Within r²SCAN, trigonal NbMoC (space group P3m1) is found to have a density of 8.39 g/cm³, an energy above competing phases of 94 meV/atom, a cohesive energy of 6.92 eV/atom and a states at Fermi level of 0.38 per eV per atom.